First-principles data

crystal	space group	system	method	result
CoNi	Pmma	partner: Cu(111)	r²SCAN	work of adhesion to Cu(111) by r2SCAN 3.49 J/m²; wetting ratio with Cu(111) by r2SCAN 1.11; energy of the interface with Cu(111) by r2SCAN 0.38 J/m²
TaVC	P3m1	partner: Cu(111)	r²SCAN	work of adhesion to Cu(111) by r2SCAN 3.82 J/m²